Computed values

ordered Mg0.25Cd0.125Zn0.625Se (R3m, #160) | DFT (PBEsol) | harmonic average of the effective mass of holes over crystal directions 0.434 mₑ
SnCSi6 (R3m, #160) | DFT (PBE) | mean atomic volume 19.1 Å³ per atom